Computed values

| Formula | Symmetry | Case | Functional | Remark | Result |
|---|---|---|---|---|---|
| LiMg(NH<sub>3</sub>)<sub>2</sub>(BH<sub>4</sub>)<sub>3</sub> | P6<sub>3</sub>/m, #176 | (10-10)-oriented surface, 2 H termination above H, from the bulk band edges | r2SCAN meta-GGA | - | conduction band minimum below the vacuum level -0.59 eV |
| double perovskite LiLa<sub>2</sub>OsO<sub>6</sub> | - | (001)-oriented surface, a half layer of La<sub>2</sub>O<sub>2</sub> termination above 2 O, LiOs, 2 O, La<sub>2</sub>O<sub>2</sub> and 2 O | r2SCAN meta-GGA | - | on-site magnetic moment μ of the outermost Os atoms 1.25 μB |
| HfZrO<sub>4</sub> | Pc, #7 | Mg–La complex (Mg<sub>Hf</sub>–La<sub>Hf</sub>), atomically ordered alloy | r2SCAN meta-GGA | the host may rearrange around Mg_Hf(0) | E<sub>b</sub> for (La<sub>Hf</sub>–Mg<sub>Hf</sub>) (q = -1) formed from La<sub>Hf</sub> (q = -1) + Mg<sub>Hf</sub> (q = 0) (positive = bound) 1.23 eV |
| CaY<sub>2</sub>O<sub>4</sub> | Pnma, #62 | (100)-oriented surface, a half layer of Ca termination above O, O, Y, YO, O, O, YO, Y, O, O, 2 Ca and O | r2SCAN meta-GGA | - | surface energy σ 1.12 J m-2 |
| BeGeSb2 | I-42d | (101) surface, ending in half a plane of Sb over Be | r2SCAN+rVV10 | - | mean surface energy γ 0.92 J m-2; isotropic part of the mean tensile surface stress 2.2 N/m |
| Mg2Pt3O8 | C2/m | interstitial Pt | r2SCAN with HSE06 band edges | further charges may be stable | number of unpaired electrons in the +2 charge state 0.00; number of unpaired electrons in the 0 charge state 0.00; number of unpaired electrons in the -1 charge state 1 |
| SrZr(PO4)2 | P-1 | Sr vacancy | HSE06 hybrid DFT | - | charge-state transition level (2-/0) referenced to the VBM 1.41 eV; charge-state transition level (2-/0) under the CBM 4.68 eV |
| BaTi<sub>5</sub>O<sub>11</sub> | P2<sub>1</sub>/c, #14 | native O interstitial, at the defect's most favorable μ limit | r2SCAN with HSE06 band edges | further charges may be stable | energy of formation for net charge -2 with the electron chemical potential at the VBM 7.56 eV |
| GaAl<sub>7</sub>N<sub>8</sub> | Cm, #8 | missing Al atom, Wyckoff position 4b at (0.33, 0.25, 0.17) | HSE06 hybrid DFT | - | zero-phonon transition energy for electron capture by the q = -2 defect 2.33 eV; Franck-Condon shift d<sub>FC</sub> for capture of an electron by a center of charge -2 0.81 eV; mean energy of the phonons coupled to electron capture by a center of charge -2 75 meV; Huang–Rhys factor (lower bound) for electron capture in the -2 charge state 10.9; classical barrier height E<sub>b</sub> for radiationless electron capture at defect charge -2 0.71 eV; emission peak energy for radiative electron capture in charge state -2 1.52 eV |
| Ga<sub>2</sub>Si<sub>2</sub>O<sub>7</sub> | P2<sub>1</sub>/c, #14 | Si-on-Ga antisite defect, at the defect's most favorable μ limit | r2SCAN with HSE06 band edges | further charges may be stable | defect formation energy E^f for a mid-gap Fermi level 0.46 eV |
| ScInTe<sub>3</sub> | Cmc2<sub>1</sub>, #36 | missing In atom | r2SCAN+rVV10 with HSE06 band edges | further charges may be stable | charge-state transition level (1-/1+) referenced to the VBM 0.23 eV; charge-state transition level (1-/1+) under the CBM 0.93 eV; charge-state transition level (2-/1-) referenced to the VBM 0.54 eV; charge-state transition level (2-/1-) under the CBM 0.62 eV; charge-state transition level (3-/2-) referenced to the VBM 0.71 eV; charge-state transition level (3-/2-) under the CBM 0.45 eV |
| YNiGe<sub>3</sub> | Cmmm, #65 | (131)-oriented surface, NiGe<sub>3</sub> termination above 2 Y | r2SCAN meta-GGA | - | change in distance of the outermost Ni atoms from the slab midplane on relaxation -0.36 Å |
| SrCuAs | P6<sub>3</sub>/mmc, #194 | interchange of one As atom and one Cu atom, charge: 0 | r2SCAN meta-GGA | - | antisite pair formation energy (nearby sites) 2.87 eV |
| W<sub>x</sub>Cr<sub>1−x</sub>B (x = 0.5) | I4<sub>1</sub>/amd, #141 | randomly mixed alloy | r2SCAN meta-GGA | - | formation enthalpy -0.38 eV atom⁻¹ |
| AgCd<sub>2</sub>AlO<sub>4</sub> | I-42m, #121 | self-trapped hole polaron | r2SCAN meta-GGA | - | E<sub>ST</sub> 0.47 eV; level position above the VBM 1.05 eV; lattice deformation energy 0.58 eV |
| Si2ON2 | Cmc21 | Fe on Si's site, in the growth that favours it most | r2SCAN with HSE06 band edges | - | defect formation energy E^f for a mid-gap Fermi level 2.33 eV |
| BaFe<sub>3</sub>(PO<sub>4</sub>)<sub>3</sub> | Imma, #74 | - | r2SCAN+U | - | energy above the convex hull 0.0 meV/atom; calculated density 4.12 g/cm^3 |
| Sr<sub>2</sub>HfS<sub>4</sub> | Pbam, #55 | (021)-oriented surface, a half layer of S termination above a half layer of S and Sr, from the bulk band edges | r2SCAN+rVV10 | - | valence band maximum below the vacuum level 5.33 eV |
| CoNi<sub>5</sub> | C2/m, #12 | (001)-oriented surface, a half layer of Ni termination above Ni, Ni and Co | r2SCAN meta-GGA | - | on-site magnetic moment μ of the outermost Ni atoms 0.87 μB; on-site magnetic moment μ of the outermost Co atoms 2.03 μB |
| Zn<sub>8</sub>TeSe<sub>7</sub> | F-43m, #216 | Er atom occupying a Zn lattice site, Wyck. 16e, frac. coords 0.62 0.62 0.62, defect's lowest-energy growth limit | r2SCAN with HSE06 band edges | - | energy of formation for net charge +1 with the electron chemical potential at the VBM -0.16 eV; energy of formation for net charge 0 with the electron chemical potential at the VBM 1.95 eV |
| PtAuF<sub>6</sub> | P-1, #2 | (100)-oriented surface, a half layer of AuF<sub>2</sub> termination above F | r2SCAN meta-GGA | - | change in distance of the outermost F atoms from the slab midplane on relaxation -0.07 Å; change in distance of the outermost Au atoms from the slab midplane on relaxation -1.19 Å |
| Y<sub>8</sub>SiSe<sub>4</sub>S<sub>3</sub> | R-3m, #166 | (10-11)-oriented surface, a half layer of Se<sub>2</sub>S<sub>2</sub> termination above 2 Y | r2SCAN meta-GGA | - | mean surface energy γ 1.15 J m-2; isotropic part of the mean tensile surface stress 0.9 N/m |
| CuTiSn<sub>2</sub>S<sub>5</sub> | Cmc2<sub>1</sub>, #36 | (001)-oriented surface, SnS termination above S and, on the other side, S termination above Cu, S and Ti | r2SCAN+rVV10 | - | mean surface energy γ 0.39 J m-2; isotropic part of the mean tensile surface stress -0.1 N/m |
| AgCd<sub>2</sub>GaSe<sub>4</sub> | I-42m, #121 | Mg atom occupying a Ga lattice site, at the defect's most favorable μ limit | r2SCAN+rVV10 with HSE06 band edges | further charges may be stable | defect formation energy E^f for a mid-gap Fermi level 0.58 eV |